formula & symmetry & case & method & remark & result \\
\hline
beta-Si₃N₄ & P6₃/m & substitutional O impurity at the N site, 3-coordinate N site, mean N–Si bond length 1.73 Å, spin-only moments 0 μB (charge +1) and 1 μB (charge 0) & r²SCAN & one charge is never the lowest (negative U); one vibration describes it poorly; such values missed their lab check & Huang Rhys factor (charge +1, from the geometry of charge 0) 43; effective phonon energy (charge +1, along the +1/0 configuration coordinate) 59 meV; effective phonon energy (charge 0, along the +1/0 configuration coordinate) 40 meV; emission width at 0 K (hole capture at charge 0) 0.54 eV \\
alpha-quartz SiO₂ & - & substitutional P impurity at the O site, spin state with total moment 1 μB for defect charge +2 and 2 μB for defect charge +1, metastable form of the defect at charge +2 & HSE06 & it has rearranged away from the named sites; the spin is unsure; a lower electronic state was found; one vibration describes it poorly; such values missed their lab check & Huang Rhys factor (charge +2, from the geometry of charge +1) 49; effective phonon energy (charge +2, along the +2/+1 configuration coordinate) 42 meV; Huang Rhys factor (charge +1, from the geometry of charge +2) 160; effective phonon energy (charge +1, along the +2/+1 configuration coordinate) 16 meV; emission width at 0 K (electron capture at charge +2) 0.65 eV \\
monoclinic HfO₂ & P2₁/c & substitutional Ir impurity at the Hf site, M_tot = 0 μ_B at q = -1, M_tot = 1 μ_B at q = -2 & HSE06 & a lower electronic state was found; one charge is never the lowest (negative U); one vibration describes it poorly; from an extrapolated curve; such values missed their lab check & Huang Rhys factor (charge -2, from the geometry of charge -1) 100 \\
Si & - & Sb-vacancy complex, spin state with total moment 1 μB for defect charge 0 and 0 μB for defect charge -1, metastable form of the defect at charge 0 & HSE06 & the spin is unsure; may be a broken-symmetry spin state; it has rearranged away from the named sites; a lower electronic state was found; one vibration describes it poorly; such values missed their lab check & Huang Rhys factor (charge 0, from the geometry of charge -1) 23; effective phonon energy (charge 0, along the 0/-1 configuration coordinate) 10 meV; Huang Rhys factor (charge -1, from the geometry of charge 0) 33; effective phonon energy (charge -1, along the 0/-1 configuration coordinate) 15 meV \\